First-principles data

Compound  Space group  System  Method  Remark  Mean lateral strain ε_lat [%]
15R-SiC  R3m  +0.8% uniaxial strain along [1-100]  r²SCAN  -  -0.104
tetragonal MnFe3Ni12  #123  uniaxial strain ∥ [110]: -0.5%  GGA-PBEsol  -  0.136
rhombohedral GeSb2Te4  #160  uniaxial strain ∥ [11-20]: -1.2%  rev-vdW-DF2  -  0.334
rhombohedral Pb7Se3Te4  #166  uniaxial strain ∥ [0001]: +0.8%  r²SCAN  -  -0.269
tetragonal YbNi2Ge2  #139  uniaxial strain ∥ [001]: +1.5%  r²SCAN  -  -0.496
NbS2  R-3m  +3% uniaxial strain along [1-100]  r2SCAN+D3(BJ)  -  -0.601
beta-GaSe  -  uniaxial strain ∥ [0001]: +0.5%  HSE06+D3  -  0.018
hexagonal TaB2  -  uniaxial strain ∥ [0001]: -1.5%  r²SCAN  -  0.417
tetragonal CsIn3  #119  uniaxial strain ∥ [001]: -1.5%  HSE  -  0.228
tetragonal Ir4Rh5Ni  #123  uniaxial strain ∥ [001]: -1.5%  r²SCAN  -  0.478
rhombohedral Al5As2Sb3  #166  uniaxial strain ∥ [0001]: -2%  r²SCAN  -  0.626
CrAl3  I4/mmm  +1% uniaxial strain along [001]  GGA-PBEsol  not the ground state  -0.217